First-principles data

| compound | symmetry | case | method | result |
|---|---|---|---|---|
| Fe-Co-Pd-Ni compound Fe$_6$Co$_4$PdNi | P2/m, no. 10 | neutral Co vacancy defect (site 2 of 2), supercell of 24 atoms | r2SCAN | density of states N(E) averaged over approximately E$_F$ ± 0.4 eV 0.668 states/eV per atom; spin polarization near the Fermi level -61.04 %; total magnetic moment per cell 50.82 μ_B; largest on-site spin moment 3.148 μ_B |
| Hf3TiCrN4 | Cm | - | r2SCAN | mean Ti–neighbor distance (5 nearest neighbors) 2.180 Å; mean Hf–neighbor distance (5 nearest neighbors) 2.207 Å |